Calculated properties

The complex formed by a Ca-on-Ga substitution and a B-on-Ga substitution in GaN (charge 0, spin 1/2, about Cs symmetry, nucleus: Ga with 4 N at 1.95 Å, 3.46 Å from the atom with the most spin) was studied in HSE06 (remark: the isotropic part lacks core polarization), where its ⁶⁹Ga A-tensor eigenvalue of least magnitude equals -7.93 MHz, its middle principal value of A(⁶⁹Ga) by magnitude equals -9.14 MHz and its ⁶⁹Ga principal hyperfine coupling constant (largest in magnitude) equals -9.57 MHz.